compound & space group & system & theory & remark & change in relaxed work of separation per B atom (bulk-to-surface segregation energy, negative if embrittling) [eV] & relative change in relaxed cleavage energy compared with the pristine crystal [%] & ideal work of separation to form two relaxed surfaces [J/m²] \\
\hline
tetragonal moly disilicide & I4/mmm & (001) cleavage through a layer of interstitial B, C11b structure, 2.44 B per nm² or 1 per 4 primitive cells of the plane, charge-neutral cell, cleaved between atomic planes 1.33 Å apart, Si-terminated on both sides & PBEsol on rescaled r2SCAN geometries & not checked against measurements & -2.36 & -17.6 & 4.35 \\